According to DFT (PBEsol), the type-B ledge (close-packed, with a triangular microfacet as its riser) on the (111)-oriented surface of platinum (#225) (vicinal model: unreconstructed (331), single-height steps, terrace width = 5.6 Å) (remark: the same calculation in r2SCAN+rVV10 missed its lab check) has a step formation energy per period of 421 meV and a step formation energy per length of 152.1 meV/Å.